Task: estimate the PBEsol+DMFT result for a (0001) film of MnAu3 (about 9 Å thick, with Pt for the outermost Au).
Answer: maximum PM-phase persistent d-shell moment 4.204 μB and max. d-shell μ_inst 4.270 μB

Q: What does PBEsol+DMFT give for the (010) face of Sc2CoAs (Amm2) (slab thickness = 10.7 Å)?
A: The maximum PM-phase persistent d-shell moment is 0.945 μB, the max. d-shell μ_inst is 1.597 μB and the quasiparticle mass enhancement 1/Z is 1.792.

Task: estimate the PBEsol+DMFT result for the (010) face of Co2Pt6Ni (Fmmm) (slab thickness = 11.2 Å).
Answer: maximum PM-phase persistent d-shell moment 1.632 μB and max. d-shell μ_inst 1.946 μB

Task: estimate the PBEsol+DMFT result for a Mo-on-As substitution (6-fold site) in monoclinic As2Te3 (25% Mo substitution).
Answer: maximum PM-phase persistent d-shell moment 0.665 μB and max. d-shell μ_inst 1.949 μB

Q: What does PBEsol+DMFT give for Cu substituting for Si in In2Si2O7 (Fd-3m) (1 in 8)?
A: The maximum PM-phase persistent d-shell moment is 0.481 μB and the max. d-shell μ_inst is 0.999 μB.

Q: What does PBEsol+DMFT give for Pt2PdSe6 (P-31m)?
A: The maximum PM-phase persistent d-shell moment is 0.052 μB, the max. d-shell μ_inst is 0.944 μB and the quasiparticle mass enhancement 1/Z is 1.028.

Task: estimate the PBEsol+DMFT result for a S-on-O substitution in CuAuO2 (P63/mmc) (on 1 of 16 sublattice sites).
Answer: maximum PM-phase persistent d-shell moment 0.733 μB and max. d-shell μ_inst 0.997 μB

Q: What does PBEsol+DMFT give for the (0001) surface of Sc4Rh2Ga (R-3m) (7.3 Å film)?
A: The maximum PM-phase persistent d-shell moment is 0.030 μB, the max. d-shell μ_inst is 1.187 μB and the quasiparticle mass enhancement 1/Z is 1.014.

Task: estimate the PBEsol+DMFT result for a Sb-on-Ge substitution in Fe3Ge (Pm-3m) (on 1 of 8 sublattice sites).
Answer: maximum PM-phase persistent d-shell moment 1.810 μB and max. d-shell μ_inst 2.339 μB

Q: What does PBEsol+DMFT give for a two-dimensional crystal of Ni2PTe2 (P63/mmc) (1 ML)?
A: The maximum PM-phase persistent d-shell moment is 0.054 μB, the max. d-shell μ_inst is 1.014 μB and the quasiparticle mass enhancement 1/Z is 1.128.

Task: estimate the PBEsol+DMFT result for Hf2Ta3Mo3C8 (P1).
Answer: maximum PM-phase persistent d-shell moment 0.085 μB and max. d-shell μ_inst 1.729 μB

Task: estimate the PBEsol+DMFT result for Co3Ni2AgAl15 (Cm).
Answer: maximum PM-phase persistent d-shell moment 0.332 μB, max. d-shell μ_inst 1.391 μB and quasiparticle mass enhancement 1/Z 1.452

Q: What does PBEsol+DMFT give for the (110) face of ScZrRuFe (F-43m) (slab thickness = 4.5 Å)?
A: The maximum PM-phase persistent d-shell moment is 1.393 μB, the max. d-shell μ_inst is 2.124 μB and the quasiparticle mass enhancement 1/Z is 2.076.

Q: What does PBEsol+DMFT give for a F-on-O substitution (2-fold site) in alpha-NaVO3 (on 1 of 24 sublattice sites)?
A: The maximum PM-phase persistent d-shell moment is 0.986 μB and the max. d-shell μ_inst is 1.621 μB.

Task: estimate the PBEsol+DMFT result for Na4MoN2O2 (P-1).
Answer: maximum PM-phase persistent d-shell moment 0.000 μB and max. d-shell μ_inst 1.635 μB

Q: What does PBEsol+DMFT give for Zr2TiN3 (P-62c)?
A: The maximum PM-phase persistent d-shell moment is 0.126 μB, the max. d-shell μ_inst is 1.376 μB and the quasiparticle mass enhancement 1/Z is 1.064.

Task: estimate the PBEsol+DMFT result for a Cl-on-S substitution (next to 1 Ta and 2 V) in Ta2WVS8 (Pmm2) (on 1 of 16 sublattice sites).
Answer: maximum PM-phase persistent d-shell moment 0.874 μB and max. d-shell μ_inst 1.965 μB

Task: estimate the PBEsol+DMFT result for NiSi2 (Fm-3m).
Answer: maximum PM-phase persistent d-shell moment 0.000 μB and max. d-shell μ_inst 0.973 μB

Q: What does PBEsol+DMFT give for orthorhombic CaFeO3?
A: The maximum PM-phase persistent d-shell moment is 3.682 μB and the max. d-shell μ_inst is 3.855 μB.

Q: What does PBEsol+DMFT give for CoNi2Ga (P4/mmm)?
A: The maximum PM-phase persistent d-shell moment is 0.868 μB, the max. d-shell μ_inst is 1.569 μB and the quasiparticle mass enhancement 1/Z is 2.211.

Q: What does PBEsol+DMFT give for a Mn-on-Ti substitution in MgTiFe4 (F-43m) (on 1 of 4 sublattice sites)?
A: The maximum PM-phase persistent d-shell moment is 3.578 μB and the max. d-shell μ_inst is 3.724 μB.

Task: estimate the PBEsol+DMFT result for a Br-on-S substitution (site 2 of 4) in Nb2MoVS8 (P-6m2) (on 1 of 24 sublattice sites).
Answer: maximum PM-phase persistent d-shell moment 0.587 μB and max. d-shell μ_inst 1.843 μB

Q: What does PBEsol+DMFT give for the (001) surface of Sc5TiIn6 (Immm) (13.3 Å film)?
A: The maximum PM-phase persistent d-shell moment is 1.248 μB and the max. d-shell μ_inst is 1.925 μB.

Q: What does PBEsol+DMFT give for Co4V2SiGe3 (Amm2)?
A: The maximum PM-phase persistent d-shell moment is 2.069 μB and the max. d-shell μ_inst is 2.692 μB.